1. Si₂W, (110) film, about 11 Å thick: DFT-PBE workfunction 4.30 eV
2. IrPd2NiSi2 (P3m1), (11-20) surface, 5.9 Å film: DFT-PBE density of states N(E) averaged over approximately EF ± 0.2 eV 0.510 states/eV per atom
3. P₂Pd₃S₈ (P-3m1, #164), sheet, 2 layers: PBE+D3(BJ) electron affinity (EA) 4.68 eV
4. monoclinic O₂Zr(001) (P2₁/c, #14), 5.2 Å film: DFT (LDA) valence band maximum below the vacuum level 7.43 eV
5. 1H-AlCaSi(11-20) (P-6m2, #187), 8.4 Å film: DFT-r2SCAN (remark: doubtful: it includes the strain energy of another functional's geometry) surface formation energy 1.11 J m-2
6. W2SeTe3 (Pm), sheet, 3 layers: optB88-vdW density of states N(E) averaged over approximately EF ± 0.2 eV 0.165 states/eV per atom
7. Al₄GaInP₆ (P3m1, #156): DFT (LDA) bulk modulus K 85 GPa
8. Hg₃Li(0001) (P6₃/mmc, #194), 7.2 Å film: SevenNet-0 (machine-learned potential) surface formation energy 0.16 J m-2
9. NbSSe (P3m1), sheet, 2 layers: DFT (LDA) (remark: doubtful) workfunction 5.21 eV
10. Ga₂STe₂ (Cc, #9), neutral vacancy on the gallium sublattice (next to 2 S and 2 Te), 40-atom cell: DFT-r2SCAN (remark: doubtful: the moment doesn't fit the electron count, so bands are partly filled on this k-mesh) calculated widest band gap in the vicinity of the Fermi level 0.602 eV, calculated HOMO-LUMO energy gap ΔEHL 0.000 eV
11. alpha-AlLiO₂(11-20), 11.2 Å film: PBE+D3(BJ) electron affinity (EA) 2.15 eV
12. B₆Co₂₁Mn₂ (Fm-3m, #225): DFT-PBEsol density of states N(E) averaged over approximately EF ± 0.4 eV 1.195 states/eV per atom, spin polarisation near the Fermi level -30.60 %, maximum site-projected spin moment 2.663 μB
13. CaCdSn (P31m), neutral Sn vacancy (next to 6 Ca and 3 Cd), 27-atom cell, from the pure elements: DFT-PBEsol (remark: doubtful: it includes the strain energy of another functional's geometry) energy of formation 1.62 eV
14. CN₂NbTa₂(010) (Amm2, #38), 4.6 Å film: DFT-PBEsol surface formation energy 3.64 J m-2
15. BiSb₃SeTe₅ (Cm, #8), sheet, 1 layer: DFT (LDA) calculated band-gap energy 0.72 eV
16. RuO2 (P42/mnm), neutral O vacancy, 24-atom cell: r2SCAN+rVV10 density of states N(E) averaged over approximately EF ± 0.4 eV 0.620 states/eV per atom
17. Ge₂N₈Si₃Sn (Pm, #6), substitutional antimony on the germanium site (site 1 of 2), 1 in 4: PET-OMat-S (machine-learned potential) energy of substitution 2.93 eV
18. STeZn₂ (P3m1, #156): DFT-PBE atomic volume 24.7 Å^3/atom
19. Al₈AsP₃Sb₄ (R3m, #160): PBE+D3(BJ) (remark: doubtful: it includes the strain energy of another functional's geometry) enthalpy of mixing ΔH_mix from the R3m end members Al₂AsSb and Al₂PSb 1.154 meV/atom
20. BaCl₆Sr₂ (P-6, #174): DFT-PBEsol polycrystalline shear modulus in the Voigt-Reuss-Hill approximation 17.83 GPa, Hill-averaged Young's modulus 46.81 GPa, highest Γ-point phonon frequency of the simulation cell 232.7 cm^-1, enthalpy of mixing ΔH_mix from the P-62m end members BaCl₂ and SrCl₂ -1.102 meV/atom, Poisson's ratio (Voigt–Reuss–Hill average) 0.312, speed of sound (longitudinal, polycrystalline) 4.157 km s⁻¹
21. CuAu-ordered GaAlAs2 (P-4m2), In substituting for Ga, 1 in 8: DFT-PBE (remark: doubtful: it includes the strain energy of another functional's geometry) energy of substitution 0.26 eV
22. Si₂TaTi(100) (Immm, #71), 7.1 Å film: DFT (LDA) (remark: doubtful) density of states N(E) averaged over approximately EF ± 0.2 eV 0.694 states/eV per atom
23. La2GaAl2As (Imm2), (010) surface, 6.5 Å film: DFT-r2SCAN calculated band-gap energy 0.00 eV
24. alpha-cristobalite O₂Si(001) (P4₁2₁2, #92), 7.1 Å film: HSE06@PBE calculated band-gap energy 5.43 eV; vs experimental value: bulk O2Si (quartz, P3121): band gap = 9.0 eV (approximate)